According to r2SCAN, a (201)-oriented surface of Ni3Si4 [Pnma, #62] (NM calculation) has a surface energy of 1.4 J/m². According to r2SCAN+rVV10, a (10-1)-oriented surface of NbSe3 [P21/m, #11] has a surface energy of 0.1 J/m². According to r2SCAN, a (311)-oriented surface of SrGdRh4 [F-43m, #216] has a surface energy of 1.5 J/m². At the PBEsol level, a (100)-oriented surface of HfNi4Pd [F-43m, #216] (NM calculation) shows a surface energy of 2.6 J/m². According to r2SCAN, the (111) surface of B2 ScZn [Pm-3m] has a surface energy of 1.6 J/m². At the r2SCAN+rVV10 level, the (02-27) surface of Ba3Y4O9 [R32] shows a surface energy of 1.1 J/m². According to r2SCAN, a (001)-oriented surface of Cu8HfSn3S12 [P1, #1] (remark: may be polar) has a surface energy of 0.3 J/m². At the r2SCAN level, a (112)-oriented surface of VCr2B4 [Immm, #71] shows a surface energy of 2.6 J/m².